First-principles data

Task: estimate the PBEsol result for MgAg$_{2}$Zn (space group P4/mmm).
Answer: cell length a 4.331 Å, unit-cell edge length c 3.470 Å, ρ$_{calc}$ 7.792 g/cc, mean nearest-neighbour (NN) spacing 2.775 Å and mean separation ⟨d⟩ between silver and its 12 closest neighbors 2.871 Å

Task: estimate the r²SCAN result for La$_{4}$SbP$_{2}$Se (space group P2/m).
Answer: cell length a 7.562 Å, b 4.371 Å and unit-cell edge length c 7.645 Å